Simulation summary

According to r²SCAN, CeIr2Al (space group R-3m) (remark: the magnetic order is undecided) has a largest atomic magnetic moment of 0.90 Bohr magnetons, a saturation magnetization of 0.09 T, a magnitude of the spin polarisation of the Fermi-level density of states of 18 % and a FM stabilisation energy against the most favourable competing order of 2.6 meV per magnetic atom.
According to r2SCAN+rVV10, SrCrO3 (space group P4/mmm) has a largest atomic magnetic moment of 1.54 Bohr magnetons, a saturation magnetization of 0.00 T and a FM stabilisation energy against the most favourable competing order of -85 meV per magnetic atom. Experiment gives SrCrO3 (tetragonal perovskite, P4/mmm) an ordered moment of 0.8 μB (for Cr, minority tetragonal phase).